Formula  Space group  Theory  Remark  ΔEf [eV/atom]
trigonal RuRhCo  P3m1  r²SCAN  doubtful: it includes the strain energy of another functional's geometry  0.06
trigonal TiMoSiC₃  P3m1  r²SCAN  -  -0.03
orthorhombic SrRuSe₃  Pnma  GGA-PBEsol  -  -0.76
tetragonal Pd₇Cu  I4/mmm  RPA@r²SCAN  doubtful: it includes the strain energy of another functional's geometry  -0.05